Simulation summary

4H-SiC, hydrogen interstitial complexed with a vanadium substitutional on silicon, 4H polytype, charge +1, spin 1/2, on the quasi-cubic site of Si, about C1 symmetry, nucleus: V with 1 H at 1.85 Å, 4 C at 1.89 to 2.19 Å and 3 Si at 2.55 to 2.62 Å, part of the defect and with the most spin by r2SCAN on HSE06 geometries (remark: transition-metal guests' couplings missed their lab check; the orbital term is left out, and may be large) -> isotropic hyperfine constant a_iso of vanadium-51 -50.6 MHz, b(⁵¹V) (A∥ = a + 2b) -77.5 MHz